{"formula": "FeOF", "sg": "Pmn21", "xc": "DFT (PBE)", "net moment [μB/atom]": 1.67}